First-principles data

r2SCAN meta-GGA run on cesium silver mercury fluoride (Cs3AgHg2F9) in P-3m1, No. 164 finished: dNN(Ag–F) = 2.23 Å, dNN(Hg–F) = 2.28 Å, dNN(Cs–F) = 3.19 Å